## otherwise clean Si(001)-2×1 with rebonded SB steps, reaction CH3* + H* → CH4(g) (recombinative desorption) at the two atoms of the upper terrace's last dimer (Si-CH3 and Si-H), 4.73 nm² cell
transition-state theory on r2SCAN+rVV10 results
remark: this method missed its lab check on barriers; the steps were kept buckled, though a level form with spins is lower in some methods
log10 of the rate coefficient for crossing the barrier, in s⁻¹, at 400 °C: -7.2
log10 of the rate coefficient for crossing the barrier, in s⁻¹, at 600 °C: -2.5
log10 of the rate coefficient for crossing the barrier, in s⁻¹, at 800 °C: 0.5
log10 of the rate coefficient for crossing the barrier, in s⁻¹, at 1000 °C: 2.6

## dimerized Ge(100)-(2×1) with one terminal Ge-H bond per dimer atom, etch step (*Ge)2(*GeH)GeH + HCl(g) → (*Ge)2GeHCl + *GeH2 (HCl breaking the Ge-Ge dimer bond), lateral cell size: 1.28 nm²
transition-state theory on HSE06-D3(BJ)//r2SCAN+rVV10 with a ωB97M-V cluster correction results
remark: r2SCAN+rVV10 missed its lab check on barriers; a lower path may exist
log base 10 of the per-second reaction rate constant of the adsorbed species at 25 °C: -14.9
log base 10 of the per-second reaction rate constant of the adsorbed species at 250 °C: -3.3

## SiO2(101) surface (α-cristobalite) bearing 4.9 OH/nm² as single silanols, reaction O-SiH2(SiH3)* + O3 → O-SiH(SiH3)(OOOH)* (oxidant's insertion; following O-H* + Si3H8 → O-SiH2(SiH3)* + SiH4; the grafted Si is bonded to one O of the surface), 1.63 nm² simulation cell
transition-state theory on rev-vdW-DF2//r2SCAN+rVV10 results
remark: not checked against measurements; one determinant describes ozone poorly
log10[k(300 °C)/s⁻¹], starting from the adsorbed state: 11.4
log10[k(400 °C)/s⁻¹], starting from the adsorbed state: 11.5

## otherwise H-terminated Si(110), reaction Ga(CH3)2* + H* → GaCH3* + CH4(g) (elimination from an adsorbed fragment; the group's CH3 leaves with the other site's H) at two bonded surface atoms (Ge-Ga(CH3)2 and Ge-H), computational cell spanning 1.25 nm^2
transition-state theory on RPBE//r2SCAN+rVV10 results
remark: not checked against measurements
log_10 of the elementary rate constant k in s⁻¹ for passage over the barrier at T = 400 °C: 0.2
log_10 of the elementary rate constant k in s⁻¹ for passage over the barrier at T = 600 °C: 3.1
log_10 of the elementary rate constant k in s⁻¹ for passage over the barrier at T = 800 °C: 4.9
log_10 of the elementary rate constant k in s⁻¹ for passage over the barrier at T = 1000 °C: 6.2

## NH2/NH-terminated β-Si3N4(0001) (6.0 and 6.0 nm⁻², respectively), reaction N-AlMeCl* + N2H4 → N-AlCl(NHNH2)* + CH4 (co-reactant's ligand exchange; following N-H* + AlMe2Cl → N-AlMeCl* + CH4; the grafted Al is bonded to one N and two NH2 of the surface), computational cell spanning 1.50 nm^2
transition-state theory on rev-vdW-DF2//r2SCAN+rVV10 results
remark: r2SCAN+rVV10 missed its lab check on barriers
base-10 log of the elementary-step rate constant, in s⁻¹, from the adsorbed initial state at 300 °C: 0.3
base-10 log of the elementary-step rate constant, in s⁻¹, from the adsorbed initial state at 400 °C: 2.0

## GaN(10-10) clean surface, reaction Mg(C5H5)2(g) → MgC5H5* + C5H5* (dissociative adsorption; MgC5H5 goes to the N atom and C5H5 to the Ga atom) at two top atoms that face each other across a trough (bare Ga and bare N), 1.32 nm² simulation cell
transition-state theory on RPBE//r2SCAN+rVV10 results
remark: r2SCAN+rVV10 missed its lab check on barriers; a higher saddle may lie on the way; a lower path may exist; crowded by its periodic images; the saddle covers only a later part of the step
log10 of the rate constant in s⁻¹ from the start of the path at 700 °C: 10.8
log10 of the rate constant in s⁻¹ from the start of the path at 900 °C: 11.2
log10 of the rate constant in s⁻¹ from the start of the path at 1100 °C: 11.5

## bare α-Al2O3(0001), ligand transfer O* + Hacnac → O-H* + acnac* (acnac = 4-iminopent-2-en-2-olate), which hands acnac to a top Al atom (originally bonded to 3 O), 1.37 nm² cell
transition-state theory on r2SCAN+rVV10 results
remark: not checked against measurements
log10 of the kinetic constant in s⁻¹ for the adsorbed molecule passing over the barrier at 150 °C: 9.6
log10 of the kinetic constant in s⁻¹ for the adsorbed molecule passing over the barrier at 250 °C: 10.2
log10 of the kinetic constant in s⁻¹ for the adsorbed molecule passing over the barrier at 350 °C: 10.7

## hydroxylated rutile SnO2(110) with 4.7 terminal OH and 4.7 bridging OH per nm², reaction O-H* + InMe2(dmp) → O-InMe(dmp)* + CH4 (first ligand exchange; dmp = 3-dimethylaminopropyl), 1.29 nm² simulation cell
transition-state theory on rev-vdW-DF2//r2SCAN+rVV10 results
remark: r2SCAN+rVV10 missed its lab check on barriers; a barrierless path may exist; a higher saddle may lie on the way; other bonds change too; sensitive to the slab's thickness
log10[k(100 °C)/s⁻¹], starting from the adsorbed state: 9.3
log10[k(200 °C)/s⁻¹], starting from the adsorbed state: 9.9
log10[k(300 °C)/s⁻¹], starting from the adsorbed state: 10.4
log10[k(400 °C)/s⁻¹], starting from the adsorbed state: 10.7

## (10-10) surface of ruthenium carrying 1.1 Cl per nm² on the terrace, etch step *RuOCl + *Cl → RuOCl2(g) (the Ru is an adatom, and takes Cl from the terrace), in-plane supercell area: 0.92 nm2
transition-state theory on r2SCAN+rVV10 results
remark: not checked against measurements; r2SCAN+rVV10's magnetism here may be an artefact; the products lie above the transition state
log10 of the rate coefficient for barrier crossing in s⁻¹ at 25 °C: 5.0
log10 of the rate coefficient for barrier crossing in s⁻¹ at 250 °C: 8.3
log10 of the rate coefficient for barrier crossing in s⁻¹ at 600 °C: 10.0